Calculated properties

- A15 Cr$_3$Si, -1.2% biaxial strain parallel to (110): PET-OMat-S (machine-learned potential) wavenumber of the lowest-lying optical phonon at the Brillouin zone centre (negative if imaginary) 213.5 cm⁻¹
- rhombohedral ordered Mg$_{0.2}$Cd$_{0.2}$Hg$_{0.6}$Se in R3m, no. 160: GGA-PBEsol wavenumber of the lowest-lying optical phonon at the Brillouin zone centre (negative if imaginary) 17.61 cm⁻¹